r²SCAN+rVV10 gives Ca+Si co-substituted rocksalt GaN (cation-site fractions: 8.33% Ca, 8.33% Si) (0 GPa, Ga₄₀Ca₄Si₄N₄₈ quasirandom supercell, single configuration) a mean Bader charge of Ga of 1.72 e, a mean Bader charge of Si of 3.08 e, a mean Bader charge of Ca of 1.44 e and a mean Bader charge of N of -1.81 e.